Simulation summary

crystal & system & functional & remark & coverage-induced change in adsorption energy from the clean surface (positive if weaker) [eV] \\
\hline
MoO2(acac)2 adsorbed on Mo(321) precovered with 5.4 CH3 per nm² & 1.67 nm² cell, acac: acetylacetonate & RPBE//rev-vdW-DF2 & the same calculation in rev-vdW-DF2 missed its lab check on clean surfaces; the layer rearranges into a higher form than its reference, and a lower one may exist; an adsorbed state may be short-lived; the search may have missed a lower arrangement of the layer; it binds differently on the clean surface & 3.49 \\
adsorbed Rh(C₂H₄)₂(acac) on rhodium (211) carrying 7.3 CO/nm² & 1.78 nm² cell, acac: acetylacetonate & optB88-vdW//rev-vdW-DF2 & the same calculation in rev-vdW-DF2 missed its lab check on clean surfaces; it binds differently on the clean surface & 0.93 \\